First-principles data

## clean TiN(100) surface, reaction Mo(MeCp)(CO)2(NO) → Mo(MeCp)(CO)(NO)* + CO* (Mo(MeCp)(CO)2(NO) = dicarbonyl(methylcyclopentadienyl)(nitrosyl)molybdenum), 1.16 nm² slab cell, gas phase at 10 Pa
transition-state theory on r²SCAN+rVV10 results
remark: this method missed its lab check on sticking probabilities; with estimated vibrations
lg(A/s⁻¹) for the forward reaction of the adsorbed reactant, T = 250 °C: 13.2
log10(k/s⁻¹) from the adsorbed state at 250 °C: 0.8

## clean Cu(111), reaction HfCp(NMe2)3 → Hf(C5H5)(NMe2)2* + NMe2* (HfCp(NMe2)3 = (cyclopentadienyl)tris(dimethylamido)hafnium) at a full inhibitor layer of diethyl sulfide (bound by Et2S → C4H9S* + ½ H2; 2.7 per nm²), 1.48 nm² slab cell, gas phase at 10 Pa
transition-state theory on r²SCAN+rVV10 results
remark: not checked against measurements; the inhibitors move aside, over an unknown barrier; with estimated vibrations
lg(A/s⁻¹) for the forward reaction of the adsorbed reactant, T = 250 °C: 9.8
log10(k/s⁻¹) from the adsorbed state at 250 °C: -13.5

## hydroxylated m-ZrO₂(1̄11) surface (4.5 bridging OH/nm²), reaction O-H* + Ru(tmm)(CO)3 → O-Ru(CO)3(tmm·H)* (Ru(tmm)(CO)3 = tricarbonyl(trimethylenemethane)ruthenium) at a full inhibitor layer of butanethiol (bound by BuSH + OH* → C4H9S* + H2O; 3.0 per nm²), 1.33 nm² slab cell, gas phase at 10 Pa
transition-state theory on r²SCAN+rVV10 results
remark: not checked against measurements; with estimated vibrations
lg(A/s⁻¹) for the forward reaction of the adsorbed reactant, T = 250 °C: 13.2
log10(k/s⁻¹) from the adsorbed state at 250 °C: 0.0

## bare Mo(110), reaction Ru(tmm)(CO)3 → Ru(tmm)(CO)3* (between the inhibitors; Ru(tmm)(CO)3 = tricarbonyl(trimethylenemethane)ruthenium) at a full inhibitor layer of ethanol (bound by EtOH → C2H5O* + ½ H2; 5.9 per nm²), 1.54 nm² cell, gas at 10 Pa
transition-state theory on r²SCAN+rVV10 results
remark: not checked against measurements; from a constrained structure, not a true saddle; the inhibitors move aside, over an unknown barrier; the top may be a constrained point on the way into the layer; with estimated vibrations
lg(A/s⁻¹) for the forward reaction of the adsorbed reactant, T = 250 °C: 11.0
log10(k/s⁻¹) from the adsorbed state at 250 °C: 2.0

## clean Ru(0001), reaction Si(nPr)Cl3 → SiC3H7* + Cl* + Cl* + Cl* (Si(nPr)Cl3 = trichloro(propyl)silane), 1.01 nm² slab cell, gas phase at 10 Pa
transition-state theory on r²SCAN+rVV10 results
remark: this method missed its lab check on sticking probabilities; with estimated vibrations
lg(A/s⁻¹) for the forward reaction of the adsorbed reactant, T = 250 °C: 12.8
log10(k/s⁻¹) from the adsorbed state at 250 °C: 6.5

## amorphous Al₂O₃ slab terminated by 7.2 F per nm², reaction aniline → NHPh* + H* (by N-H scission), 1.11 nm² slab cell, gas phase at 10 Pa
transition-state theory on r²SCAN+rVV10 results
remark: this method missed its lab check on sticking probabilities; includes a rearrangement of the surface; one patch of a glass that a learned potential made; the slab has a lower form; with estimated vibrations
lg(A/s⁻¹) for the forward reaction of the adsorbed reactant, T = 250 °C: 13.0
log10(k/s⁻¹) from the adsorbed state at 250 °C: -4.7

## clean W(110), reaction [S]* + SiH3(NiPr2) → NiPr2* + [S]SiH3 (SiH3(NiPr2) = (diisopropylamino)silane) at a full inhibitor layer of butanethiol (bound by BuSH → C4H9* + S* + ½ H2; 2.7 per nm²), 1.48 nm² slab cell, gas phase at 10 Pa
transition-state theory on r²SCAN+rVV10 results
remark: not checked against measurements; from a constrained structure, not a true saddle; with estimated vibrations
lg(A/s⁻¹) for the forward reaction of the adsorbed reactant, T = 250 °C: 13.1
log10(k/s⁻¹) from the adsorbed state at 250 °C: -31.9

## disordered RuO2 layer on Ru(0001), with 3.8 OH per nm² (a model of ruthenium's native oxide), reaction O-H* + Ru(tmm)(CO)3 → O-Ru(CO)3(tmm·H)* (Ru(tmm)(CO)3 = tricarbonyl(trimethylenemethane)ruthenium) at a full inhibitor layer of acetic acid (bound by AcOH + OH* → C2H3O2* + H2O; 3.8 per nm²), less one molecule per cell,, 1.57 nm² cell, gas at 10 Pa
transition-state theory on r²SCAN+rVV10 results
remark: not checked against measurements; one patch of a glass that a learned potential made; other bonds change too; the reference layer relaxed to a lower form; with estimated vibrations
lg(A/s⁻¹) for the forward reaction of the adsorbed reactant, T = 250 °C: 12.4
log10(k/s⁻¹) from the adsorbed state at 250 °C: 0.3

## amorphous MoO3 with 4.1 OH per nm² (a model of molybdenum's native oxide), carrying the product of O-H* + MoO2Cl2 → O-MoO2Cl* + HCl, reaction MoO2Cl* + H2 → MoHOCl(OH)*, 1.46 nm² slab cell, gas phase at 10 Pa
transition-state theory on r²SCAN+rVV10 results
remark: not checked against measurements; one patch of a glass that a learned potential made; the precursor's own reaction is doubtful
lg(A/s⁻¹) for the forward reaction of the adsorbed reactant, T = 250 °C: 9.2
log10(k/s⁻¹) from the adsorbed state at 250 °C: -4.5

## α-cristobalite SiO2(101) with 4.9 Si-H per nm², reaction Si-H* + SiMe3(NMe2) → Si-SiMe3* + HNMe2 (SiMe3(NMe2) = (dimethylamino)trimethylsilane), 1.63 nm² cell, gas at 10 Pa
transition-state theory on r²SCAN+rVV10 results
remark: this method missed its lab check on sticking probabilities; with estimated vibrations
lg(A/s⁻¹) for the forward reaction of the adsorbed reactant, T = 250 °C: 10.1
log10(k/s⁻¹) from the adsorbed state at 250 °C: -9.2

## a-Si₃N₄ with 4.3 NH₂/nm² and 4.3 NH/nm², reaction N-H* + MoO2Br2 → N-MoO2Br* + HBr, 1.16 nm² slab cell, gas phase at 10 Pa
transition-state theory on r²SCAN+rVV10 results
remark: this method missed its lab check on sticking probabilities; its edge-sharing tetrahedra may be unusually reactive; one patch of a glass that a learned potential made; the slab has a lower form; with estimated vibrations
lg(A/s⁻¹) for the forward reaction of the adsorbed reactant, T = 250 °C: 12.1
log10(k/s⁻¹) from the adsorbed state at 250 °C: 8.1

## a-HfO₂ (6.7 OH/nm²), reaction O-H* + HfCp2Cl2 → O-Hf(C5H5)Cl2* + CpH (HfCp2Cl2 = dichlorobis(cyclopentadienyl)hafnium) at a full inhibitor layer of acetylacetone (enol) (bound by Hacac + OH* → C5H7O2* + H2O; 3.3 per nm²), less one molecule per cell,, 1.19 nm² slab cell, gas phase at 10 Pa
transition-state theory on r²SCAN+rVV10 results
remark: not checked against measurements; from a constrained structure, not a true saddle; one patch of a glass that a learned potential made; with estimated vibrations
lg(A/s⁻¹) for the forward reaction of the adsorbed reactant, T = 250 °C: 11.6
log10(k/s⁻¹) from the adsorbed state at 250 °C: -13.0

## W native oxide, modeled as a-WO₃ with 4.1 OH/nm², reaction O-H* + HfCpCl3 → O-HfCl3* + CpH (HfCpCl3 = trichloro(cyclopentadienyl)hafnium), 1.46 nm² slab cell, gas phase at 10 Pa
transition-state theory on r²SCAN+rVV10 results
remark: this method missed its lab check on sticking probabilities; one patch of a glass that a learned potential made; with estimated vibrations
lg(A/s⁻¹) for the forward reaction of the adsorbed reactant, T = 250 °C: 11.9
log10(k/s⁻¹) from the adsorbed state at 250 °C: 4.6

## a-TiO₂ (4.1 OH/nm²), reaction C5H13O2Si* + H2 → C5H14O2Si + H* at a full inhibitor layer of trimethoxy(propyl)silane (bound by Si(nPr)(OMe)3 + H* → SiC5H13O2* + CH4O; 2.0 per nm²), 1.46 nm² slab cell, gas phase at 10 Pa
transition-state theory on r²SCAN+rVV10 results
remark: this method missed its lab check on layers' densities and losses; one patch of a glass that a learned potential made
lg(A/s⁻¹) for the forward reaction of the adsorbed reactant, T = 250 °C: 11.8
log10(k/s⁻¹) from the adsorbed state at 250 °C: -9.8

## H-terminated Ge(100)-(2×1), one H per surface dimer atom, reaction GeH4 → GeH3* + H*, 1.28 nm² slab cell, gas phase at 10 Pa
transition-state theory on r²SCAN+rVV10 results
remark: this method missed its lab check on sticking probabilities; with estimated vibrations
lg(A/s⁻¹) for the forward reaction of the adsorbed reactant, T = 250 °C: 12.8
log10(k/s⁻¹) from the adsorbed state at 250 °C: -5.6

## H/Co(0001) (θ = 1 ML, fcc hollows), reaction BuSH → SH* + C4H9* (BuSH = butanethiol), 0.84 nm² slab cell, gas phase at 10 Pa
transition-state theory on r²SCAN+rVV10 results
remark: this method missed its lab check on sticking probabilities; with estimated vibrations
lg(A/s⁻¹) for the forward reaction of the adsorbed reactant, T = 250 °C: 11.6
log10(k/s⁻¹) from the adsorbed state at 250 °C: -6.7

## Cu2O(100) with 5.6 bridging OH per nm² (a model of copper's native oxide), reaction SiMe2(NMe2)2 → SiMe2(NMe2)* + NMe2* (with further changes of bonds; SiMe2(NMe2)2 = bis(dimethylamino)dimethylsilane), 1.43 nm² cell, gas at 10 Pa
transition-state theory on r²SCAN+rVV10 results
remark: this method missed its lab check on sticking probabilities; the saddle covers only part of the step; with estimated vibrations
lg(A/s⁻¹) for the forward reaction of the adsorbed reactant, T = 250 °C: 12.2
log10(k/s⁻¹) from the adsorbed state at 250 °C: -2.3

## H-terminated Si(100)-(2×1), one H per surface dimer atom, reaction hexyne → C6H10* (in which the surface's Si-Si bond parts; hexyne = 3-hexyne), 1.18 nm² slab cell, gas phase at 10 Pa
transition-state theory on r²SCAN+rVV10 results
remark: this method missed its lab check on sticking probabilities; with estimated vibrations
lg(A/s⁻¹) for the forward reaction of the adsorbed reactant, T = 250 °C: 11.3
log10(k/s⁻¹) from the adsorbed state at 250 °C: -5.7

## amorphous InGaZnO4 with 6.9 OH per nm², reaction MoO2Cl2 → MoO2Cl* + Cl* at a full inhibitor layer of aniline (bound by aniline + OH* → C6H6N* + H2O; 4.3 per nm²), less one molecule per cell,, 1.16 nm² cell, gas at 10 Pa
transition-state theory on r²SCAN+rVV10 results
remark: not checked against measurements; one patch of a glass that a learned potential made; the slab has a lower form; with estimated vibrations
lg(A/s⁻¹) for the forward reaction of the adsorbed reactant, T = 400 °C: 13.2
log10(k/s⁻¹) from the adsorbed state at 400 °C: 5.4